[HSE06 with spin–orbit coupling] La2CuAlS5 [Cmc2_1], n-type carriers: Seebeck coefficient (1e+18 cm⁻³ doping, 900 K) = -595 μV/K, Seebeck coefficient (1e+19 cm⁻³ doping, 900 K) = -398 μV/K, Seebeck coefficient (1e+20 cm⁻³ doping, 900 K) = -206 μV/K, Seebeck coefficient (1e+21 cm⁻³ doping, 900 K) = -58 μV/K
[HSE06 with spin–orbit coupling] SrPtO3 [Cmcm], n-type carriers: Seebeck coefficient (1e+18 cm⁻³ doping, 900 K) = -846 μV/K, Seebeck coefficient (1e+19 cm⁻³ doping, 900 K) = -648 μV/K, Seebeck coefficient (1e+20 cm⁻³ doping, 900 K) = -450 μV/K, Seebeck coefficient (1e+21 cm⁻³ doping, 900 K) = -254 μV/K
[r2SCAN with spin–orbit coupling] scandium carbodiimide [C2/m], n-type carriers: Seebeck coefficient (1e+18 cm⁻³ doping, 900 K) = -698 μV/K, Seebeck coefficient (1e+19 cm⁻³ doping, 900 K) = -500 μV/K, Seebeck coefficient (1e+20 cm⁻³ doping, 900 K) = -302 μV/K, Seebeck coefficient (1e+21 cm⁻³ doping, 900 K) = -109 μV/K
[HSE06 with spin–orbit coupling] Ag2SnTe2S [Cmc21], holes: Seebeck coefficient (1e+18 cm⁻³ doping, 900 K) = -161 μV/K, Seebeck coefficient (1e+19 cm⁻³ doping, 900 K) = 310 μV/K, Seebeck coefficient (1e+20 cm⁻³ doping, 900 K) = 295 μV/K, Seebeck coefficient (1e+21 cm⁻³ doping, 900 K) = 109 μV/K
[r2SCAN with spin–orbit coupling] CuGeSiP3 [Cm], hole-type charge carriers (remark: The undoped crystal's own electrons and holes change the coefficient by 10 μV/K or more up to 10²⁰ per cm³ at 300 K, up to 10²⁰ at 600 K and up to 10²⁰ at 900 K, and the second set's often at heavier doping and lower temperature too. Those values, of which some even have their sign reversed, hang on the overlap, and on giving electrons and holes the same relaxation time. r2SCAN can close a real gap. HSE06 gives these bands a gap of 0.37 eV): Seebeck coefficient (1e+18 cm⁻³ doping, 900 K) = -40 μV/K, Seebeck coefficient (1e+19 cm⁻³ doping, 900 K) = -35 μV/K, Seebeck coefficient (1e+20 cm⁻³ doping, 900 K) = 7 μV/K, Seebeck coefficient (1e+21 cm⁻³ doping, 900 K) = 54 μV/K
[r2SCAN with spin–orbit coupling] Ag6GeO4(SO4) [I4_1/amd], n-type carriers (remark: The undoped crystal's own electrons and holes change the coefficient by 10 μV/K or more up to 10¹⁹ per cm³ at 300 K, up to 10²⁰ at 600 K and up to 10²⁰ at 900 K, and the second set's often at heavier doping and lower temperature too. Those values hang on the gap, and on giving electrons and holes the same relaxation time. r2SCAN usually makes a gap too narrow. HSE06 gives these bands a gap of 0.78 eV): Seebeck coefficient (1e+18 cm⁻³ doping, 900 K) = -79 μV/K, Seebeck coefficient (1e+19 cm⁻³ doping, 900 K) = -83 μV/K, Seebeck coefficient (1e+20 cm⁻³ doping, 900 K) = -107 μV/K, Seebeck coefficient (1e+21 cm⁻³ doping, 900 K) = -59 μV/K
[r2SCAN with spin–orbit coupling] HfSi2O6 [C2/c], electrons (remark: The electrons are so heavy that they may hop rather than move in bands, which the calculation assumes): Seebeck coefficient (1e+18 cm⁻³ doping, 900 K) = -835 μV/K, Seebeck coefficient (1e+19 cm⁻³ doping, 900 K) = -636 μV/K, Seebeck coefficient (1e+20 cm⁻³ doping, 900 K) = -438 μV/K, Seebeck coefficient (1e+21 cm⁻³ doping, 900 K) = -238 μV/K
[HSE06 with spin–orbit coupling] Hg3BeSe4 [I-42m], n-type carriers: Seebeck coefficient (1e+18 cm⁻³ doping, 900 K) = -313 μV/K, Seebeck coefficient (1e+19 cm⁻³ doping, 900 K) = -149 μV/K
[HSE06 with spin–orbit coupling] Zr3SiO8 [I-42m], n-type carriers: Seebeck coefficient (1e+18 cm⁻³ doping, 900 K) = -819 μV/K, Seebeck coefficient (1e+19 cm⁻³ doping, 900 K) = -621 μV/K, Seebeck coefficient (1e+20 cm⁻³ doping, 900 K) = -423 μV/K, Seebeck coefficient (1e+21 cm⁻³ doping, 900 K) = -232 μV/K
[r2SCAN with spin–orbit coupling] SrAgSF [P4/nmm], n-type carriers: Seebeck coefficient (1e+18 cm⁻³ doping, 900 K) = -523 μV/K, Seebeck coefficient (1e+19 cm⁻³ doping, 900 K) = -327 μV/K, Seebeck coefficient (1e+20 cm⁻³ doping, 900 K) = -150 μV/K
[hybrid DFT (HSE06)] HoAuSn [F-43m], electrons: Seebeck coefficient (1e+18 cm⁻³ doping, 900 K) = -8 μV/K, Seebeck coefficient (1e+19 cm⁻³ doping, 900 K) = -38 μV/K, Seebeck coefficient (1e+20 cm⁻³ doping, 900 K) = -181 μV/K, Seebeck coefficient (1e+21 cm⁻³ doping, 900 K) = -87 μV/K
[HSE06 with spin–orbit coupling] MgAlON [Pca2_1], hole-type charge carriers: Seebeck coefficient (1e+18 cm⁻³ doping, 900 K) = 733 μV/K, Seebeck coefficient (1e+19 cm⁻³ doping, 900 K) = 535 μV/K, Seebeck coefficient (1e+20 cm⁻³ doping, 900 K) = 337 μV/K, Seebeck coefficient (1e+21 cm⁻³ doping, 900 K) = 147 μV/K